DFT results

According to r2SCAN+U, with HSE06's ε∞, triclinic AgFeV2O7 (space group P-1) has a highest vibration at Γ, with the longitudinal shift of 1046 cm⁻¹.

According to r2SCAN, with HSE06's ε∞, orthorhombic GdGaO3 (space group Pnma) has a highest vibration at Γ, with the longitudinal shift of 672 cm⁻¹ and a static birefringence of 0.22.